First-principles data

Heusler ScCu2In / PET-OMAD-S (machine-learned potential) / bulk modulus 101 GPa
YGaN2 (space group P-4m2) / DFT-PBEsol / bulk modulus 138 GPa
AlMo3 (space group P4/mmm) / DFT-PBE / bulk modulus 212 GPa
TaWN (space group P3m1) / DFT-PBEsol / bulk modulus 317 GPa